Simulation summary

Calculations on Ba₂GaSi (space group P2₁/m, No. 11) with r²SCAN yield an electric field gradient V_zz at Ga of 3.64 ×10²¹ V/m², a quadrupole asymmetry parameter for gallium of 0.83, a magnitude of C_Q(Ga) of 15.1 MHz, a Ga NQR frequency ν_NQR (highest line) of 8.35 MHz, an electric field gradient V_zz at Si of -1.59 ×10²¹ V/m² and a quadrupole asymmetry parameter for silicon of 0.86.